First-principles data

At the r²SCAN+rVV10 level, the reaction Hf(acac)* + 3 F* → Hf vacancy + HfF3(acac)(g) at a top Hf atom (originally bonded to 6 F) on HfF4 surface with (100) orientation (1.52 nm^2 surface supercell) (remark: not checked against measurements) shows a desorption energy of the etch product of 4.60 eV.

At the r²SCAN+rVV10 level, the reaction Hf(acac)2* + 2 F* → Hf vacancy + HfF2(acac)2(g) at a top Hf atom (originally bonded to already come out onto the surface, 6.3 Å from its site, and has 6 F) on surface-fluorinated monoclinic HfO2(-111) (F coverage: 18.3 atoms/nm²) (rebuilt surface structure, A_cell = 1.31 nm²) (remark: not checked against measurements; the surface has many rebuilt forms, and lower ones may exist; the surface is metastable, as it has a lower form) shows a desorption energy of the etch product of 4.11 eV.

At the ωB97M-V//r²SCAN+rVV10 level, the reaction Al(NH3)2* + 3 F* → Al vacancy + AlF3(NH3)2(g) at a top Al atom (originally bonded to 3 O and 3 F) on fluorinated α-Al2O3 (0001) surface with an F coverage of 15.3 nm⁻² (1.37 nm^2 surface supercell) (remark: not checked against measurements) shows a desorption energy of the etch product of 2.44 eV.

At the RPBE//r²SCAN+rVV10 level, the reaction CuBr2* → Cu vacancy + CuBr2(g) at a top Cu atom (originally bonded to 4 Cl) on CuCl2(001) (1.67 nm² cell) (remark: not checked against measurements; a lower magnetic state may exist; its electronic state is in doubt) shows a desorption energy of the etch product of 0.99 eV.

According to RPBE//r²SCAN+rVV10, the reaction La(NH3)2* + 3 Cl* → La vacancy + LaCl3(NH3)2(g) at a top La atom (originally bonded to 8 Cl) on LaCl3(10-10) (1.96 nm² cell) (remark: not checked against measurements; a state may be metastable) has a desorption energy of the etch product of 1.36 eV.

According to HSE06-D3(BJ)//r²SCAN+rVV10, the reaction AlCl3* → AlCl3(g) at the added Al atom (originally bonded to 5 F) on alpha-AlF3 (01-12) slab with one surplus AlF3 formula unit on the surface (1.92 nm^2 surface supercell) (remark: not checked against measurements; a state may be metastable) has a desorption energy of the etch product of 2.70 eV.

At the r²SCAN+rVV10 level, the reaction In(PMe3)* + 3 F* → In vacancy + InF3(PMe3)(g) at a top In atom (originally bonded to 3 O and 3 F) on fluorinated bixbyite In2O3(111), with 3.4 F per nm² (1.78 nm² cell) (remark: not checked against measurements; a state may be metastable) shows a desorption energy of the etch product of 6.25 eV.

According to RPBE//r²SCAN+rVV10, the reaction Zn(TMEDA)* + 2 Cl* → Zn vacancy + ZnCl2(TMEDA)(g) (TMEDA = tetramethylethylenediamine) at a top Zn atom (originally bonded to 4 Cl) on (100) face of ZnCl2 in the δ phase (1.82 nm^2 surface supercell) (remark: not checked against measurements) has a desorption energy of the etch product of -0.25 eV.

At the r²SCAN+rVV10 level, the reaction Hf(NH3)* + 4 Cl* → Hf vacancy + HfCl4(NH3)(g) at a top Hf atom (originally bonded to 4 O and 3 Cl) on chlorine-terminated m-HfO2(-111) with a Cl surface density of 9.2 nm⁻² (1.31 nm^2 surface supercell) (remark: not checked against measurements; includes the strain of a crowded layer; may include a rearrangement of the surface) shows a desorption energy of the etch product of 1.98 eV.

At the ωB97M-V//r²SCAN+rVV10 level, the reaction Ga* + 3 F* → Ga vacancy + GaF3(g) at a top Ga atom (originally bonded to 5 F) on 5-fold site on the GaF3(01-12) surface (2.01 nm^2 surface supercell) (remark: not checked against measurements) shows a desorption energy of the etch product of 4.55 eV.

According to ωB97M-V//r²SCAN+rVV10, the reaction GaH* + 2 F* → Ga vacancy + GaHF2(g) at a top Ga atom (originally bonded to 3 F and 2 O) on fluorinated β-Ga2O3(010), with 11.6 F per nm² (1.37 nm² cell) (remark: not checked against measurements; a state may be metastable; the surface is metastable, as it has a lower form) has a desorption energy of the etch product of 4.30 eV.

According to rev-vdW-DF2//r²SCAN+rVV10, the reaction Ni(CH3COO)* + Cl* → Ni vacancy + NiCl(CH3COO)(g) at a top Ni atom (originally bonded to 5 Cl) on NiCl2(10-14) (1.44 nm² cell) (remark: not checked against measurements) has a desorption energy of the etch product of 2.71 eV.

According to RPBE//r²SCAN+rVV10, the reaction ZnBr* + F* → Zn vacancy + ZnFBr(g) at a top Zn atom (originally bonded to 4 F and 1 O) on fluorinated wurtzite ZnO(10-10) with 11.9 F/nm² (1.34 nm^2 surface supercell) (remark: not checked against measurements; the surface is metastable, as it has a lower form) has a desorption energy of the etch product of 1.10 eV.

At the r²SCAN+rVV10 level, the reaction Zn(CO)* + 2 F* → Zn vacancy + ZnF2(CO)(g) at a top Zn atom (originally bonded to 5 F) on ZnF2 surface with (110) orientation (1.65 nm^2 surface supercell) (remark: not checked against measurements) shows a desorption energy of the etch product of 4.43 eV.

According to r²SCAN+rVV10, the reaction Mg(N2H4)* + 2 Cl* → Mg vacancy + MgCl2(N2H4)(g) at a top Mg atom (originally bonded to 5 Cl) on MgCl2 surface with (10-14) orientation (1.56 nm^2 surface supercell) (remark: not checked against measurements) has a desorption energy of the etch product of 3.19 eV.

According to rev-vdW-DF2//r²SCAN+rVV10, the reaction Li(CO)2* + F* → Li vacancy + LiF(CO)2(g) at a top Li atom (originally bonded to 5 F) on LiF(100) (1.18 nm² cell) (remark: not checked against measurements; a state may be metastable) has a desorption energy of the etch product of 1.72 eV.